| formula | symmetry | system | method | remark | result |
|---|---|---|---|---|---|
| gas-phase formation of SiHI2OCH3 and H2 from SiH2I2 and CH3OH by protonolysis | - | - | CCSD(T)//ωB97X-D3(BJ) | the same calculation in ωB97M-V missed its lab check on activation energies; its basis overbinds saddles with such heavy atoms, so the barrier is probably too low | activation enthalpy at 298 K relative to the separated reactants on the singlet surface 117.7 kJ/mol |
| free pair of neutral osmium and gold atoms | - | pair energy minus the sum of the isolated-atom energies, lowest state found | scalar-relativistic MP2 | not checked against measurements; lacks spin-orbit coupling, which matters here | two-body interaction energy at 2.2 Å separation -1.216 eV; two-body interaction energy at 2.4 Å separation -1.913 eV |
| low-density a-InGaZnO4 (ρ = 4.75 g/cm³) | - | Ga atom (neighbours O at 1.82, 1.83, 1.85 and 1.88 Å; nearest metal Ga at 2.85 Å; 4.77 Å from the defect) at an O vacancy holding one H (charge 0; as H on metal; the missing O was bonded to 2 In and 1 Ga; nearest metals Ga at 1.7 Å, In at 2.7 Å, Zn at 3.3 Å, Ga at 3.3 Å and In at 3.4 Å) | r2SCAN | not checked against measurements; a learned potential made the glass; this method's Ga and In couplings were 30 to 70% too small in two measured radicals; the isotropic part lacks core polarization | Ga-69 isotropic HFCC 49.5 MHz; smallest-magnitude ⁶⁹Ga A-tensor principal value 47.2 MHz; ⁶⁹Ga hyperfine coupling Ayy (intermediate-magnitude principal value) 47.6 MHz; ⁶⁹Ga hyperfine principal value (largest in magnitude) 53.6 MHz |
| monoclinic HfO2(-111) ALD starting surface with 2.3 terminal hydroxyls and 2.3 bridging hydroxyls (OH) per nm² | - | reaction O-Hf(NMe2)3* → O-HfH(NMe2)2* + MeN=CH2 (β-hydride elimination; following O-H* + Hf(NMe2)4 → O-Hf(NMe2)3* + HNMe2; the grafted Hf is bonded to two O of the surface), 1.31 nm² supercell | RPBE//r²SCAN+rVV10 | not checked against measurements; the saddle may be that of another motion | forward activation energy 2.12 eV; reverse barrier from the adsorbed products 0.24 eV; overall energy barrier including desorption (largest rise from any state to a later one) 2.12 eV |
| SiH2CH3 adsorbate on Mo3Si(110), Si-terminated | - | - | optB88-vdW//rev-vdW-DF2 | the same calculation in rev-vdW-DF2 missed its lab check | formation energy relative to CH4(g), SiH4(g) and H2(g) -0.90 eV |
| aqueous Si(NH2)3-CH2SiH3 + HF2⁻ reaction (Si–C cleavage, SiCN cluster model) | - | 3 additional explicit H₂O, etchant at 1 mol L⁻¹, associative reaction path | ωB97M-V/C-PCM//B3LYP-D4 | this method missed its lab check; the change with temperature is unreliable; probably overstates the barrier, as another protonated group would leave first | decadic logarithm of the Eyring–Polanyi rate per bond in s⁻¹ at 80 °C with etchant at 1 mol dm⁻³ -5.1 |
| an O vacancy in amorphous In-Ga-Zn oxide (In:Ga:Zn = 2:1:1) | - | 171-atom sample no. 4, Fermi level at the conduction band minimum, against ½O2 | HISS | a learned potential made the glass; not checked against measurements; corrected for the glass's own relaxation | E_form (q = +2, most stable site) 2.78 eV |
| amorphous SiO2 surface carrying 4.1 × 10¹⁴ OH/cm² | - | band of the Mo-Cl stretch of Cl bonded to Mo (mixed with the skeletal bend at Si bonded to four O; skeletal bend at Mo bonded to four Cl and two O; 2 modes per cell) at the reacting site before the step O-H* + O-MoCl4* → (O)2MoCl3* + HCl (earlier: MoCl5 binds at O-H and loses Cl as HCl), 1.5 nm² surface cell | PBEsol | such values missed their lab check in r2SCAN+rVV10; one small patch, and a learned potential made the glass; less sure, as it couples to atoms that were held | intensity-weighted mean harmonic frequency 429 1/cm |
| amorphous-phase HfSiO4 | - | one Ar atom, site of lowest insertion energy in one supercell, nearest atom of the unperturbed glass 3.01 Å from its center, tightest contact Ar–O 3.07 Å | r²SCAN on r²SCAN+rVV10 geometries | not checked against measurements; a learned potential made the glass | incorporation energy E_inc (free-gas reference, negative means bound) 0.01 eV |
| Br on P's site in free-standing monolayer phosphorene | - | - | rev-vdW-DF2 | such values missed their lab check | ε(0/-1) − Ev 1.16 eV; Ec − ε(0/-1) -0.37 eV; CTL (0/-1) w.r.t. vacuum -4.00 eV |
| electron-attachment-induced fragmentation of vapor-phase IrCl4 into IrCl3⁻ and neutral Cl | - | - | PBE0-D3(BJ)//ωB97X-D3(BJ) | not checked against measurements; a ground state's spin is unsure | thermochemical threshold Eth(0 K) -0.92 eV |
| W(110), with half a layer of O in threefold hollows (2×1) versus amorphous SiO2 with 4.1 OH per nm² | - | initial uptake of HfCl4 with no inhibitor, precursor partial pressure 10 Pa | transition-state theory on r²SCAN+rVV10 (no better than guessing on published processes) | this method missed its lab check on sticking probabilities; first steps on ideal surfaces, not a film's selectivity; one patch of a glass that a learned potential made; the slab has a lower form; this approach missed its lab check on selectivity; uptake on O-covered W may be too high | log10 of the uptake rate on O-covered W over that on SiO2 (150 °C) 0.0; log10 of the uptake rate on O-covered W over that on SiO2 (250 °C) 0.0; log10 of the uptake rate on O-covered W over that on SiO2 (350 °C) 0.0 |
| gas-phase reaction GaCl2 → GaCl + Cl | - | - | a collision-limit estimate on r²SCAN-D4//PBE0-D3(BJ) | not checked against measurements | upper bound on log10(k∞/s⁻¹) at 200 °C -8.8; upper bound on log10(k∞/s⁻¹) at 300 °C -4.6; upper bound on log10(k∞/s⁻¹) at 400 °C -1.6 |
| Ru(c-CCHCHCHCH)(CH3)(CO)2* → Ru(CH3)(CO)2* + c-CCHCHCHCH* on Ru(0001) | - | - | rev-vdW-DF2 | this method missed its lab check | Ea from the adsorbed reactant 0.98 eV |
| Cl2 adsorbed on Si(100)-(2×1), with one F on each dimer atom | - | coverage 0.85 per nm², reacted: split into 2 × Cl (on Si), 1 Cl-Cl bond opened | r²SCAN+rVV10 | not checked against measurements; other products may be lower | adsorption energy of the reacted state relative to the gas-phase molecule (negative if exothermic) -3.91 eV |
| the reaction SiCl2I2* → SiClI2* + Cl* on Si/Ti-terminated C54-TiSi2(131) (axes a < b < c) | - | - | r²SCAN+rVV10//rev-vdW-DF2 | not checked against measurements; an adsorbate has partly split | reaction energy E_rxn, non-interacting separate adsorbates -1.39 eV |
| calcium fluoride | Fm-3m | interstitial molybdenum | DD-RSH-CAM | this charge state isn't settled | nearest-neighbour Mo–F distance, charge state -1 2.25 Å; nearest-neighbour Mo–F distance, charge state -2 2.32 Å |
| Ca5Ag3 | I4/mcm | r2SCAN structure | r²SCAN + SOC + Boltzmann transport with a constant mean free path | not checked against measurements | orbital magnetoresistance with the field perpendicular to the current (three-axis average, field × mean free path = 100 T nm) 7.4 %; orbital magnetoresistance with the field perpendicular to the current (three-axis average, field × mean free path = 1000 T nm) 130 %; longitudinal orbital MR (three-axis average, field × mean free path = 100 T nm) 4.5 %; longitudinal orbital MR (three-axis average, field × mean free path = 1000 T nm) 52 % |
| the reaction AlH(CH3)2* + CuCl* → AlH(CH3)2Cl* + Cu* on Al-terminated θ-CuAl2(001) | - | - | harmonic transition-state theory on r²SCAN+rVV10//rev-vdW-DF2 | the same calculation in rev-vdW-DF2 missed its lab check on barriers; no saddle, as the path falls straight to the products | log10 of the forward rate coefficient in s⁻¹ per surface site at 200 °C, for unit coverages of the reactants 10.4; log10 of the forward rate coefficient in s⁻¹ per surface site at 300 °C, for unit coverages of the reactants 10.6; log10 of the forward rate coefficient in s⁻¹ per surface site at 400 °C, for unit coverages of the reactants 10.8 |
| HCOOH on the bare (010) surface of orthorhombic NiSi (Pnma, b the shortest lattice parameter) | - | 0.89 intact molecules per nm² | r²SCAN+rVV10 | not checked against measurements; the thin slab distorts; the surface is metastable, as it has a lower form | ΔE_ads (negative means binding) -1.95 eV |
| gaseous AlHF | - | name: fluorohydridoaluminium | binary-encounter-Bethe (BEB) theory on Hartree-Fock orbitals with an ωB97M-V threshold | not checked against measurements | total electron-impact ionization cross section at 10 eV 0.263 Å²; total electron-impact ionization cross section at 12 eV 0.568 Å²; total electron-impact ionization cross section at 15 eV 1.07 Å²; total electron-impact ionization cross section at 20 eV 2.01 Å²; total electron-impact ionization cross section at 30 eV 3.32 Å²; total electron-impact ionization cross section at 50 eV 4.22 Å² |
| MoO3* on Mo(111) | - | - | detailed balance with unit sticking on r²SCAN+rVV10//rev-vdW-DF2 | the same calculation in rev-vdW-DF2 missed its lab check on binding energies | log10(kd/s⁻¹) for desorption at 200 °C -70.0; log10(kd/s⁻¹) for desorption at 300 °C -54.6; log10(kd/s⁻¹) for desorption at 400 °C -43.8 |
| H interstitial in amorphous In-Zn-O (In:Zn = 2:1) | - | structure 6, 168 atoms per cell, EF = EC, μ = ½E(H2) | HSE06 (relaxed in HSE06) | a learned potential made the glass; not checked against measurements; includes a lasting rearrangement of the glass | formation energy of the charge -1 defect at its most stable site as an OH group with two electrons trapped alongside 0.40 eV |
| the gas-phase reaction [Cu(triaz)]2 → 2 Cu(triaz) | - | triaz: 1,3-diisopropyltriazenido | ωB97M(2)//PBE0-D3(BJ) | not checked against measurements; the functionals disagree widely | dissociation enthalpy ΔH at 298 K 454.9 kJ/mol |
| Al(N(CH3)2)3Cl adsorbed on Al/Ir-terminated IrAl(110) | - | - | rev-vdW-DF2 | - | net adsorbate charge (Bader partitioning of the electron density) -0.77 e; Δφ on adsorption at 1.79 nm² per adsorbate -0.46 eV; top harmonic vibrational frequency of the adsorbed species 3059 1/cm |
| the aqueous cleavage of the Si-H bond of Si(SiH3)(PH2)(OH)-H (a cluster model of silicon with phosphorus) by HF | - | 3 further explicit waters, etchant at 1 mol/L, associative path | LC-ωPBE-D3(BJ)/SMD//B3LYP-D4 | this method missed its lab check; in ωB97M-V/SMD it lies below a neighboring minimum, so is no barrier from that side | first transition-state Gibbs energy referenced to infinitely separated reactants (silicon–fluorine bond formation and 2 hydrogen transfers, 25 °C) 55.5 kJ/mol |
| free pair of neutral manganese and tin atoms | - | pair energy minus the sum of the isolated-atom energies, lowest state found | scalar-relativistic PBE0 | not checked against measurements | two-body interaction energy at 0.7 Å separation 610.0 eV; two-body interaction energy at 0.8 Å separation 374.2 eV; two-body interaction energy at 0.9 Å separation 242.0 eV; two-body interaction energy at 1 Å separation 159.3 eV; two-body interaction energy at 1.1 Å separation 105.4 eV; two-body interaction energy at 1.2 Å separation 69.66 eV |
| La-doped wurtzite AlN with La on 33.3% of cation sites | - | (0001) growth plane, -3% biaxial strain, disorder represented by a single quasi-random Al32La16N48 supercell | r²SCAN+rVV10 | - | ECN of Al 3.9; mean bond distance of Al to its bonded neighbours 1.909 Å; ECN of La 4.0; mean bond distance of La to its bonded neighbours 2.359 Å; ECN of N 2.9; mean bond distance of N to its bonded neighbours 1.934 Å |
| polar orthorhombic (Pca21) ZrO2 with K on 6.25% of the cation sites and compensating vacancies on 4.69% of the O sites | - | stress-free, Zr30K2O61 SQS supercell, one configuration | r2SCAN | not checked against measurements; a more distorted form of the stress-free polar phase is lower | ε∞ (mean) 4.85 |
| reactant complex of the gas-phase ligand exchange Rh(C2H4)2Cp + AlH3 → RhH(C2H4)2 + AlH2Cp | - | singlet state | PBE0-D3(BJ)//ωB97X-D3(BJ) | not checked against measurements | ΔH_298 with respect to the isolated reactants -71.2 kJ/mol |
| the gas-phase reaction Ti(SiMe3)(OMe)3 → Ti(OMe)3 + SiMe3 | - | - | PBE0-D3(BJ) | - | initial-state Ti-Si bond length for the ligand that is lost 2.571 Å; Σ(Wiberg-Mayer bond orders) to the leaving ligand 0.83; inverse compliance constant of the breaking bond 112 N/m; sum of Bader atomic charges over the leaving ligand in the reactant -0.22 e; electronic dissociation energy to unrelaxed fragments 211 kJ/mol |
| CpRh(η4-C4H6)/H2O thermal ALD process for Rh on Rh(211) | - | doses: 10 Pa for 2 s then 100 Pa for 10 s, with 5 s purges | a mean-field microkinetic model on RPBE//rev-vdW-DF2 (worse than guessing on published processes) | this model missed its lab check; every site acts as a step edge in the model; the precursor already loosens a ligand as it lands; the model has no sink for the precursor's carbon, so any that stays limits growth; no sign that the precursor is stable | maximum deposition temperature within the ALD window, scanned from 50 to 400 °C 400 °C |